SrAlSn (P6̄m2, #187)
functional: HSE06
lowest zone-center optical phonon frequency (negative if imaginary): -37.31 cm⁻¹

K₂ThBr₆ (P3̄1m, #162)
functional: HSE06+D3(BJ)
atomic volume: 38 Å3/atom